Computed values

According to r²SCAN, Cu10Zn (#12) has a ⟨V_Bader⟩(Cu) of 11.6 Å^3 and a ⟨V_Bader⟩(Zn) of 11.5 Å^3. According to r²SCAN, Mg3IrGa (#59) has a ⟨V_Bader⟩(Mg) of 6.9 Å^3, a ⟨V_Bader⟩(Ir) of 39.9 Å^3 and a ⟨V_Bader⟩(Ga) of 31.8 Å^3. According to r²SCAN+rVV10, Sr2CaSnH2 (#63) has a ⟨V_Bader⟩(Sr) of 22.3 Å^3, a ⟨V_Bader⟩(Ca) of 15.8 Å^3, a ⟨V_Bader⟩(Sn) of 65.8 Å^3 and a ⟨V_Bader⟩(H) of 12.1 Å^3. At the r²SCAN+U level, orthorhombic NdCrO3 shows a ⟨V_Bader⟩(Nd) of 15.6 Å^3, a ⟨V_Bader⟩(Cr) of 7.4 Å^3 and a ⟨V_Bader⟩(O) of 11.6 Å^3. According to r²SCAN, Sr2CaPt2 (#127) has a ⟨V_Bader⟩(Sr) of 20.2 Å^3, a ⟨V_Bader⟩(Ca) of 20.0 Å^3 and a ⟨V_Bader⟩(Pt) of 36.9 Å^3. At the r²SCAN+rVV10 level, Rb2ReBr4F2 (C2/m) shows a ⟨V_Bader⟩(Rb) of 27.4 Å^3, a ⟨V_Bader⟩(Re) of 13.8 Å^3, a ⟨V_Bader⟩(Br) of 36.3 Å^3 and a ⟨V_Bader⟩(F) of 17.8 Å^3. At the r²SCAN level, SrZn2Ge2 (#139) shows a ⟨V_Bader⟩(Sr) of 19.1 Å^3, a ⟨V_Bader⟩(Zn) of 18.2 Å^3 and a ⟨V_Bader⟩(Ge) of 23.5 Å^3. At the r²SCAN level, Fe2BeP (#225) shows a ⟨V_Bader⟩(Fe) of 11.0 Å^3, a ⟨V_Bader⟩(Be) of 1.8 Å^3 and a ⟨V_Bader⟩(P) of 12.3 Å^3. At the r²SCAN level, MgPd14Sb (#123) shows a ⟨V_Bader⟩(Mg) of 5.4 Å^3, a ⟨V_Bader⟩(Pd) of 15.9 Å^3 and a ⟨V_Bader⟩(Sb) of 16.1 Å^3. At the r²SCAN level, Hf4GaC3 (#194) shows a ⟨V_Bader⟩(Hf) of 12.3 Å^3, a ⟨V_Bader⟩(Ga) of 23.9 Å^3 and a ⟨V_Bader⟩(C) of 14.0 Å^3. At the r²SCAN level, Sc2CoCu2 (#139) shows a ⟨V_Bader⟩(Sc) of 10.8 Å^3, a ⟨V_Bader⟩(Co) of 20.9 Å^3 and a ⟨V_Bader⟩(Cu) of 16.5 Å^3. According to r²SCAN, NaAg2 (Fd-3m) has a ⟨V_Bader⟩(Na) of 10.2 Å^3 and a ⟨V_Bader⟩(Ag) of 25.9 Å^3. According to r²SCAN, Sr2Be2SnO6 (R-3m) has a ⟨V_Bader⟩(Sr) of 16.5 Å^3, a ⟨V_Bader⟩(Be) of 1.5 Å^3, a ⟨V_Bader⟩(Sn) of 9.6 Å^3 and a ⟨V_Bader⟩(O) of 14.7 Å^3. At the r²SCAN level, LaRuC2 (#38) shows a ⟨V_Bader⟩(La) of 20.2 Å^3, a ⟨V_Bader⟩(Ru) of 18.4 Å^3 and a ⟨V_Bader⟩(C) of 11.2 Å^3. According to r²SCAN, RbK2PdF6 (#14) has a ⟨V_Bader⟩(Rb) of 25.8 Å^3, a ⟨V_Bader⟩(K) of 20.3 Å^3, a ⟨V_Bader⟩(Pd) of 12.4 Å^3 and a ⟨V_Bader⟩(F) of 16.8 Å^3. According to r²SCAN+rVV10, Tl5I2Cl3 (C2/m) has a ⟨V_Bader⟩(Tl) of 32.4 Å^3, a ⟨V_Bader⟩(I) of 49.6 Å^3 and a ⟨V_Bader⟩(Cl) of 32.7 Å^3.